First-principles data

N2H4(ads) → NH2NH(ads) + H(ads) on Mo(110) at a Br precoverage of 6.2 nm⁻², surface cell area 1.12 nm² / optB88-vdW//rev-vdW-DF2 (remark: the same calculation in rev-vdW-DF2 missed its lab check on clean surfaces' barriers) / activation barrier from the adsorbed reactant 0.81 eV / reverse activation barrier from the separately adsorbed products 1.79 eV / energy of the transition state less that on the clean surface, both relative to the gas 0.34 eV
elementary step CH3CH(CH2)NCHCNC* → CH3C(CH2)NCHCNC* + H* on the Ni-terminated (100) surface of δ-Ni2Si (axes b < a < c) / r2SCAN+rVV10//rev-vdW-DF2 (remark: the same calculation in rev-vdW-DF2 missed its lab check) / activation barrier from the adsorbed reactant 0.60 eV